Calculated properties

According to B2GP-PLYP-D3(BJ)//ωB97X-D3(BJ), the gas-phase dissociative ionization e⁻ + ScCl2 → ScCl + Cl⁺ + 2 e⁻ (remark: not checked against measurements; a ground state's spin is unsure) has a 0 K thermochemical limit for the reaction of 17.84 eV.